We ran DFT (r2SCAN) on triclinic S3 V2 [No. 2] (at T = 300 K) and found that its lattice thermal conductivity (a) is 0.93 W/(m K), its lattice thermal conductivity (b) is 1.0 W/(m K) and its lattice thermal conductivity (c) is 1.1 W/(m K).
We ran DFT (r2SCAN) on Ba2ZnSe2F2 [P-4m2] (at 300 K) and found that its lattice thermal conductivity is 3.6 W/(m K), its isotopically pure lattice thermal conductivity is 3.6 W/(m K), its lattice thermal conductivity in 100 nm grains is 2.7 W/(m K), its lattice thermal diffusivity is 2.1 mm²/s, its isochoric heat capacity is 1.68 MJ/(m³ K) and its heat capacity weighted anharmonic linewidth percent of frequency is 1.8.
When tetragonal Ag1 Al1 In4 Se8 [No. 111] (at T = 600 K) is calculated with r2SCAN+rVV10, the lattice thermal conductivity is 0.77 W/(m K), the isotopically pure lattice thermal conductivity is 0.78 W/(m K), the lattice thermal conductivity in 100 nm grains is 0.64 W/(m K), the lattice thermal diffusivity is 0.52 mm²/s, the isochoric heat capacity is 1.48 MJ/(m³ K) and the heat capacity weighted anharmonic linewidth percent of frequency is 5.6.
When CrVO4-type TlPO4 (at T = 600 K) is calculated with DFT (r2SCAN), the lattice thermal conductivity is 1.7 W/(m K), the isotopically pure lattice thermal conductivity is 1.7 W/(m K), the lattice thermal conductivity in 100 nm grains is 1.5 W/(m K), the lattice thermal diffusivity is 0.61 mm²/s, the isochoric heat capacity is 2.77 MJ/(m³ K) and the heat capacity weighted anharmonic linewidth percent of frequency is 7.2.
We ran DFT (r2SCAN) on cubic Co4 Cu1 Ga1 Se8 [No. 216] (at T = 600 K) and found that its lattice thermal conductivity is 5.5 W/(m K), its isotopically pure lattice thermal conductivity is 5.5 W/(m K), its lattice thermal conductivity in 100 nm grains is 3.5 W/(m K), its lattice thermal diffusivity is 2.5 mm²/s, its isochoric heat capacity is 2.22 MJ/(m³ K) and its heat capacity weighted anharmonic linewidth percent of frequency is 1.5.
We ran r2SCAN+rVV10 on Y3BiS6 [R-3] (at 300 K) and found that its lattice thermal conductivity (a) is 3.1 W/(m K), its lattice thermal conductivity (b) is 3.1 W/(m K) and its lattice thermal conductivity (c) is 3.2 W/(m K).
We ran DFT (r2SCAN) on Eu2TiO5 [Pnma] (at 600 K) and found that its lattice thermal conductivity (a) is 2.5 W/(m K), its lattice thermal conductivity (b) is 4.7 W/(m K) and its lattice thermal conductivity (c) is 2.3 W/(m K).
When tetragonal Hf2 N2 O1 [No. 139] (at T = 300 K) is calculated with DFT (r2SCAN), the lattice thermal conductivity is 27 W/(m K), the isotopically pure lattice thermal conductivity is 27 W/(m K), the lattice thermal conductivity in 100 nm grains is 13 W/(m K), the lattice thermal diffusivity is 15 mm²/s, the isochoric heat capacity is 1.80 MJ/(m³ K) and the heat capacity weighted anharmonic linewidth percent of frequency is 1.2.
When triclinic As1 Ca1 P2 [No. 2] (at T = 600 K) is calculated with DFT (r2SCAN), the lattice thermal conductivity is 2.0 W/(m K), the isotopically pure lattice thermal conductivity is 2.0 W/(m K), the lattice thermal conductivity in 100 nm grains is 1.6 W/(m K), the lattice thermal diffusivity is 1.1 mm²/s, the isochoric heat capacity is 1.89 MJ/(m³ K) and the heat capacity weighted anharmonic linewidth percent of frequency is 3.2.
We ran r2SCAN+rVV10 on BiIn2Se4 [P4/nnc] (at 300 K) and found that its lattice thermal conductivity (a) is 1.5 W/(m K), its lattice thermal conductivity (b) is 1.5 W/(m K) and its lattice thermal conductivity (c) is 2.5 W/(m K).
We ran r2SCAN+rVV10 on orthorhombic As1 Te1 Y1 [No. 62] (at T = 600 K) and found that its lattice thermal conductivity is 2.8 W/(m K), its isotopically pure lattice thermal conductivity is 2.8 W/(m K), its lattice thermal conductivity in 100 nm grains is 2.2 W/(m K), its lattice thermal diffusivity is 1.7 mm²/s, its isochoric heat capacity is 1.63 MJ/(m³ K) and its heat capacity weighted anharmonic linewidth percent of frequency is 1.7.
When tetragonal Ga2 Se1 Si1 [No. 122] (at T = 300 K) is calculated with DFT (r2SCAN), the lattice thermal conductivity is 11 W/(m K), the isotopically pure lattice thermal conductivity is 12 W/(m K), the lattice thermal conductivity in 100 nm grains is 5.6 W/(m K), the lattice thermal diffusivity is 7.0 mm²/s, the isochoric heat capacity is 1.63 MJ/(m³ K) and the heat capacity weighted anharmonic linewidth percent of frequency is 0.82.
When orthorhombic Ba5 Sb4 [No. 64] (at T = 300 K) is calculated with r2SCAN+rVV10, the lattice thermal conductivity is 0.96 W/(m K), the isotopically pure lattice thermal conductivity is 0.96 W/(m K), the lattice thermal conductivity in 100 nm grains is 0.76 W/(m K), the lattice thermal diffusivity is 0.96 mm²/s, the isochoric heat capacity is 1.00 MJ/(m³ K) and the heat capacity weighted anharmonic linewidth percent of frequency is 2.0.
When chalcopyrite MgSiAs2 (at T = 600 K) is calculated with DFT (r2SCAN), the lattice thermal conductivity is 9.2 W/(m K), the isotopically pure lattice thermal conductivity is 9.3 W/(m K), the lattice thermal conductivity in 100 nm grains is 4.9 W/(m K), the lattice thermal diffusivity is 5.4 mm²/s, the isochoric heat capacity is 1.72 MJ/(m³ K) and the heat capacity weighted anharmonic linewidth percent of frequency is 1.4.
We ran r2SCAN+rVV10 on tetragonal Ba2 Hf1 S2 Se2 [No. 139] (at T = 300 K) and found that its lattice thermal conductivity is 2.3 W/(m K), its isotopically pure lattice thermal conductivity is 2.3 W/(m K), its lattice thermal conductivity in 100 nm grains is 1.8 W/(m K), its lattice thermal diffusivity is 1.6 mm²/s, its isochoric heat capacity is 1.38 MJ/(m³ K) and its heat capacity weighted anharmonic linewidth percent of frequency is 3.3.
When orthorhombic O1 Sn1 [No. 31] (at T = 600 K) is calculated with r2SCAN+rVV10, the lattice thermal conductivity is 6.0 W/(m K), the isotopically pure lattice thermal conductivity is 6.1 W/(m K), the lattice thermal conductivity in 100 nm grains is 3.7 W/(m K), the lattice thermal diffusivity is 2.9 mm²/s, the isochoric heat capacity is 2.08 MJ/(m³ K) and the heat capacity weighted anharmonic linewidth percent of frequency is 3.6.